Formula & System & Functional & Remark & Result \\
\hline
(111)-oriented CoSi$_2$ with a bare surface ending in the atomic planes Si, Co, Si & surface Si atom (bonded to 3 Co and 2 Si, and to O of the adsorbate; level with the adsorbate-free surface's top heavy atom) beside intact adsorbed N2O, surface coverage 0.91 nm⁻² & r2SCAN ΔSCF on r2SCAN+rVV10 geometries & its lab check passed, but had no case like this; at best metastable, as a reacted form is lower & binding energy E$_b$ of the silicon 2p3/2 level with respect to the Fermi energy after calibration to one experimental line 99.50 eV; silicon 2p3/2 core-electron binding energy shift (ΔCEBE) from the same level in the substrate 0.11 eV; initial-state contribution to the Si 2p3/2 core-level shift relative to the substrate peak 0.12 eV; final-state term of ΔE$_B$(Si 2p3/2) relative to the substrate peak -0.01 eV \\
gas-phase reaction ScBr$_3$ + HCOOH → Sc(HCOO)Br$_2$ + HBr & - & ωB97X-D3(BJ) & - & Sc–Br bond distance (reacting bond, first reactant) 2.41 Å; Mayer bond order of the reacting Sc-Br bond in the first reactant 1.12; q$_{Hirshfeld}$(Sc) in the first reactant 0.59 e; R_H–O (reacting bond in reactant 2) 0.97 Å; BO_Mayer(H–O) of the reacting bond in reactant 2 0.95 \\